When cubic Ge1 Mn3 [Pm-3m, cubic] (+3% uniaxial strain along [001]) is calculated with PET-OMat-S (machine-learned potential), the volume per atom is 12 Å³ per atom.